Calculated properties

Cu6LaAs2 (P4/mmm)
functional: PET-OMAD-S (machine-learned potential)
formation enthalpy: -0.3 eV atom⁻¹

Ga5InAu2Sr2 (C2)
functional: HSE06
formation enthalpy: -0.5 eV atom⁻¹

Mo2Nb3HfGe4 (Amm2)
functional: LDA
remark: doubtful: it includes the strain energy of another functional's geometry
formation enthalpy: -0.4 eV atom⁻¹

Pb2BiTaO6 (C2/m)
functional: MACE-MPA-0+D3(BJ) (machine-learned potential)
formation enthalpy: -2.0 eV atom⁻¹

Ti2HfS6 (C2/m)
functional: PBEsol
remark: doubtful: it includes the strain energy of another functional's geometry
formation enthalpy: -1.4 eV atom⁻¹

Au3Li2La (P4/mmm)
functional: PBEsol
formation enthalpy: -0.6 eV atom⁻¹

Pt2NiCu3 (C2/m)
functional: rVV10
remark: doubtful: it includes the strain energy of another functional's geometry
formation enthalpy: -0.1 eV atom⁻¹

PbHgLa (P63mc)
functional: r2SCAN
formation enthalpy: -0.6 eV atom⁻¹